r2SCAN gives orthorhombic Ag6Au2Sb in Immm an average QTAIM atomic volume of Ag of 17.0 Å³, an average QTAIM atomic volume of Au of 20.1 Å³ and an average QTAIM atomic volume of Sb of 22.3 Å³. r²SCAN+rVV10 gives trigonal Lu2CBr2 in P-3m1 an average QTAIM atomic volume of Lu of 13.5 Å³, an average QTAIM atomic volume of C of 19.1 Å³ and an average QTAIM atomic volume of Br of 31.9 Å³.